Simulation summary

According to GGA-PBEsol, a sheet of AlCl3 (+1% biaxial strain in its plane) has an elastic strain energy of 1.135 meV atom⁻¹ and an avg. in-plane σ_2D (tension > 0) of 0.512 N/m. According to MACE-MPA-0 (machine-learned potential), MoSi2Ti (Pmm2, No. 25) (biaxial ε_∥ = +1.5%, (001) plane) (remark: doubtful: it relaxed to a cell whose proportions differ from the given one's by over 8%) has an elastic strain energy of 6.088 meV atom⁻¹ and a mean in-plane stress σ_∥ (positive = tensile) of 4.381 GPa. At the GGA-PBE level, GaB2P3 (Cmc21) (-1.2% biaxial strain in the (100) plane) shows an elastic strain energy of 4.356 meV atom⁻¹ and a mean in-plane stress σ_∥ (positive = tensile) of -4.035 GPa. According to PET-MAD-S 1.6 (machine-learned potential), O9ReW2 (P-3m1, No. 164) (biaxial ε_∥ = +2.4%, (0001) plane) has an elastic strain energy of 13.91 meV atom⁻¹ and a mean in-plane stress σ_∥ (positive = tensile) of 6.849 GPa. According to MACE-MPA-0 (machine-learned potential), AlB2N3 (Cmc21) (-1.6% biaxial strain in the (010) plane) has an elastic strain energy of 6.714 meV atom⁻¹ and a mean in-plane stress σ_∥ (positive = tensile) of -9.256 GPa. At the r²SCAN level, ordered Ge0.25Si0.75 (Cmcm, No. 63) (uniaxial strain ε = +4.5% along [001]) shows an elastic strain energy of 20.12 meV atom⁻¹ and a uniaxial stress (tension positive) of 6.814 GPa. At the PET-OMat-S (machine-learned potential) level, Ge4NiPt3Ti4 (R3m, No. 160) (biaxial ε_∥ = +1.5%, (0001) plane) shows an elastic strain energy of 6.654 meV atom⁻¹ and a mean in-plane stress σ_∥ (positive = tensile) of 4.020 GPa. At the GGA-PBEsol level, ordered Mg0.5Zn0.5O (Cm, No. 8) (uniaxial strain ε = -2% along [100]) shows an elastic strain energy of 1.763 meV atom⁻¹ and a uniaxial stress (tension positive) of -2.208 GPa.